Computed values

FrTl2In (P21/m); r²SCAN; plasma energy: 3.80 eV; RMS Fermi velocity: 6.44 ×10⁵ m/s; bulk resistivity × electron mean free path: 24.1 ×10⁻¹⁶ Ω m²; lowest plasma frequency ωp: 1.08 eV; maximum Drude plasma frequency: 5.16 eV; ρ × λ (best axis): 13.7 ×10⁻¹⁶ Ω m²
Ti₂Pd₉Bi (P4/mmm); r²SCAN; absorptive part of the interband relative permittivity at 3 eV: 23; absorptive part of the interband relative permittivity at 5 eV: 6.3